SiFCH3(ads) → CH3(ads) + SiF(ads) on mixed-terminated (Si/Ti) Ti5Si3(0001) by rev-vdW-DF2 (remark: this method missed its lab check; the program warned about an electronic state) -> activation energy from the adsorbed reactant 1.45 eV
RuCl2(CO)3* dissociation into RuCl2(CO)2* and CO* on B-precovered Ru(0001) (23.6 B/nm²), surface cell area 1.02 nm² by optB88-vdW//rev-vdW-DF2 (remark: the same calculation in rev-vdW-DF2 missed its lab check on clean surfaces' barriers; the surface itself rearranges; the layer has a lower arrangement that the search missed; the barrier may be too high, as the path starts above the reactants' lowest state; the saddle has no imaginary mode on a rigid slab; the search may have missed a lower arrangement of the layer; a lower path, on which other bonds change too, may exist) -> activation energy from the adsorbed reactant 0.49 eV
the reaction RuH2(PF3)4* → RuH(PF3)4* + H* on Al-terminated RuAl(100) precovered with 14.9 Al per nm², 1.61 nm² cell by RPBE//rev-vdW-DF2 (remark: the layer is metastable; the reactant is unbound in this method, so this means little) -> activation energy from the adsorbed reactant 0.24 eV
formation of Ir(CH2CHCH2)2* and CH2CHCH2* from Ir(CH2CHCH2)3* on iridium (111) precovered with CH3C at an areal density of 3.7 × 10¹⁴ cm⁻², surface cell area 1.61 nm² by rev-vdW-DF2 (remark: this method missed its lab check on clean surfaces' barriers) -> activation energy from the adsorbed reactant 1.10 eV, reverse barrier height, Eb,rev, from products at infinite separation on the surface 3.76 eV, saddle-point energy with respect to the gaseous reactant 0.35 eV
the reaction Rh(MeCp)(chd)* → Rh(cyclo[C(CH2)CHCHCHCH])(chd)* + H* on Rh(111) precovered with 10.2 H per nm², 1.57 nm² cell, chd: 1,3-cyclohexadiene by optB88-vdW//rev-vdW-DF2 (remark: the same calculation in rev-vdW-DF2 missed its lab check on clean surfaces' barriers) -> activation energy from the adsorbed reactant 0.55 eV, ΔETS relative to the clean surface (gas-phase reference for both) 0.19 eV
elementary step SiCl4* → SiCl3* + Cl* on CoSi2(111) (Si termination) with CO pre-adsorbed at 3.6 per nm², surface cell area 1.12 nm² by optB88-vdW//rev-vdW-DF2 (remark: the same calculation in rev-vdW-DF2 missed its lab check on clean surfaces' barriers) -> activation energy from the adsorbed reactant 1.27 eV, saddle-point energy with respect to the gaseous reactant 0.65 eV, ΔETS relative to the clean surface (gas-phase reference for both) 0.02 eV
reaction TaCp2* → Ta(Cp)* + (Cp)* on N-terminated ε-TaN(10-11) by r2SCAN+rVV10//rev-vdW-DF2 (remark: the same calculation in rev-vdW-DF2 missed its lab check; only an estimate, as no saddle converged) -> activation energy from the adsorbed reactant 1.10 eV
reaction MoO2(acac)2* → MoO2(CH3C(O)CHC(CH2)O)(acac)* + H* on Mo(321) precovered with 7.8 H per nm², 1.67 nm² cell, acac: acetylacetonate by optB88-vdW//rev-vdW-DF2 (remark: the same calculation in rev-vdW-DF2 missed its lab check on clean surfaces' barriers; the barrier may be far too high, as the path may not begin at the reactant's lowest pose; further bonds break past the saddle) -> activation energy from the adsorbed reactant 0.94 eV, saddle-point energy with respect to the gaseous reactant -5.12 eV
MoOBr3_ads → MoBr3_ads + O_ads on silicon-terminated Mo5Si3(110) by r2SCAN+rVV10//rev-vdW-DF2 (remark: the same calculation in rev-vdW-DF2 missed its lab check) -> activation energy from the adsorbed reactant 0.25 eV
decomposition of adsorbed Si(CH3)3 to adsorbed Si(CH3)2 and adsorbed CH3 on the Pt(111) surface by optB88-vdW//rev-vdW-DF2 (remark: the same calculation in rev-vdW-DF2 missed its lab check) -> activation energy from the adsorbed reactant 0.53 eV
reaction Al(CH3CH(CH2)CH3)2(Cp)* → Al(CH3CH(CH2)CH3)2* + (Cp)* on Al-terminated NiAl(100) by rev-vdW-DF2 (remark: this method missed its lab check; a bond is so stretched that an adsorbate may be little more than its pieces; an adsorbate's ring lies on the surface, and has nearly left its metal; the barrier may be far too high, as the path may not begin at the reactant's lowest pose; the path may not begin at the reactant's pose) -> activation energy from the adsorbed reactant 1.31 eV
reaction AlH(hfac)* → Al(hfac)* + H* on Al/Cu-terminated θ-CuAl2(101), hfac: hexafluoroacetylacetonate by optB88-vdW//rev-vdW-DF2 (remark: the same calculation in rev-vdW-DF2 missed its lab check) -> activation energy from the adsorbed reactant 0.81 eV